Formula & Symmetry & System & Functional & Remark & Result \\
\hline
wurtzite AlN & P63mc & carbon incorporated on the nitrogen sublattice, neutral charge state, 1 unpaired electron, defect concentration 1 × 10²⁰ cm⁻³ & HSE06 (partly with r2SCAN force constants) + T-matrix and Boltzmann transport & the same calculation in r2SCAN missed its lab check; leaves out scattering by the defect's spin or reorientation; from a small supercell, whose images affect the defect strongly & average rate of phonon scattering by defects at 2 THz 2.9 ns⁻¹; average rate of phonon scattering by defects at 3 THz 18 ns⁻¹; average rate of phonon scattering by defects at 4 THz 67 ns⁻¹; average rate of phonon scattering by defects at 6 THz 130 ns⁻¹; average rate of phonon scattering by defects at 8 THz 73 ns⁻¹; average rate of phonon scattering by defects at 12 THz 49 ns⁻¹ \\
Ag substituting for Al at the Σ3 (112)[1-10] symmetric tilt grain boundary in CsCl-type NiAl & - & 4.98 solute atoms per nm² & PBEsol + Landauer transport & the same calculation in r2SCAN missed its lab check on pure metals' clean boundaries; the solute changed the boundary's structure; may not be converged & change in specific resistance relative to the clean grain boundary 0.1 fΩ m²; AR 0.381 fΩ m²; R̄ 28.6 %; Landauer conductance per unit area 0.7500 ×10¹⁵ S/m² \\
a-Al2O3 slab with 7.2 surface OH per nm² & - & reaction [C4H9O3P]H* + MoF6 → [C4H9O3P]MoF5* + HF at a full inhibitor layer of butylphosphonic acid (bound by BuPO3H2 + OH* → PC4H10O3* + H2O; 5.4 per nm²), slab cell with a surface area of 1.11 nm² & rev-vdW-DF2//r2SCAN+rVV10 & not checked against measurements; one patch of a glass that a learned potential made; the reference layer relaxed to a lower form; the slab has a lower form & transition-state energy relative to the separated reactants 1.30 eV; activation energy from the adsorbed state 1.60 eV; reaction energy with the products still adsorbed, referenced to the separated reactants 0.69 eV; energy of the separated products relative to the separated reactants 0.62 eV \\
gas-phase dissociative ionization e⁻ + Co(iPr-amd) → Co + iPr-amd⁺ (rearranged) + 2 e⁻ & - & iPr-amd: N,N'-diisopropylacetamidinato & B2GP-PLYP-D3(BJ)//ωB97X-D3(BJ) & not checked against measurements; spin-contaminated; an electronic state is unsure & thermodynamic threshold energy at 0 K 8.04 eV \\
the gas-phase dissociation Et2S2 → CH3CH2SS + C2H5 & - & parent molecule: diethyl disulfide & ωB97M-V//ωB97X-D3(BJ) & not checked against measurements & bond dissociation energy at 0 K 2.48 eV \\
pseudomorphic Nb on Au(110) & - & 3 monolayers & r2SCAN+rVV10 & - & surface work function 3.62 eV; closest film–substrate contact to Au, first film layer 2.85 Å; Bader charge per atom in the first layer 0.77 e; surface-layer spin moment per atom, magnitude, from Hirshfeld analysis 0.36 μB; top-layer d-band centroid relative to the Fermi energy 0.72 eV \\
tetragonal PbTiO3 & - & zirconium incorporated on the titanium sublattice & r2SCAN with HSE06 band edges & - & only stable charge state q 0.00 e \\
Ru(OH)_ads → Ru_ads + OH_ads on ruthenium (10-11) & - & - & harmonic transition-state theory on r2SCAN+rVV10//rev-vdW-DF2 & the same calculation in rev-vdW-DF2 missed its lab check on barriers & base-10 logarithm of the forward reaction rate constant in s⁻¹ at 200 °C 3.6; base-10 logarithm of the forward reaction rate constant in s⁻¹ at 300 °C 5.0; base-10 logarithm of the forward reaction rate constant in s⁻¹ at 400 °C 5.9; 300 °C reverse rate constant per site at unit coverages, log10(k/s⁻¹) 7.3 \\
gaseous TiF2(NMe2) & - & name: (dimethylamido)difluorotitanium & binary-encounter-Bethe (BEB) theory on Hartree-Fock orbitals with an ωB97M-V threshold & not checked against measurements; Hartree-Fock's electronic state may differ from DFT's & electron-impact total ionization cross section (TICS) at 8 eV 0.0175 Å²; electron-impact total ionization cross section (TICS) at 10 eV 0.225 Å²; electron-impact total ionization cross section (TICS) at 12 eV 0.538 Å²; electron-impact total ionization cross section (TICS) at 15 eV 1.14 Å²; electron-impact total ionization cross section (TICS) at 20 eV 3.19 Å²; electron-impact total ionization cross section (TICS) at 30 eV 7.01 Å² \\
CHC(O)O + O → CC(O)O + OH reaction with all species adsorbed on Mo(321) & - & - & harmonic transition-state theory on optB88-vdW//rev-vdW-DF2 & the same calculation in rev-vdW-DF2 missed its lab check on barriers & log10 of the forward reaction rate per site in s⁻¹ at unit coverages and 200 °C 1.4; log10 of the forward reaction rate per site in s⁻¹ at unit coverages and 300 °C 3.5; log10 of the forward reaction rate per site in s⁻¹ at unit coverages and 400 °C 4.9; 300 °C reverse rate constant per site at unit coverages, log10(k/s⁻¹) 5.0 \\
protolytic equilibrium [CrO2(O2)(H2O)] ⇌ [CrO2(O2)(OH)]⁻ + H⁺ in aqueous medium & - & ligand, in any protonation state: peroxide & r2SCAN-D4/SMD//B3LYP-D4 with 12 explicit outer waters & the same calculation in ωB97M-V/SMD missed its lab check; the method's mean absolute error on like measurements is 2.6 log units & ionisation constant pKa at 25 °C 0.7 \\
a free-standing (0001) film of 6 cation layers cut from wurtzite (P63mc) GaN & - & 2×2 cell, with 3 × (F⁻ added on the positive face and H⁺ added on the negative face) per 35 Å² cell & r2SCAN+rVV10 & not checked against measurements & surface energy (mean of both faces, relative to the crystal and free HF at 0 K) 0.25 J/m^2; total energy referenced to the bulk P63mc wurtzite crystal and isolated HF molecules (T = 0 K) 46.2 meV per cation; ΔE_rxn per pair of charges added to the faces (clean-slab reference, HF consumed, exothermic if negative) -4.756 eV \\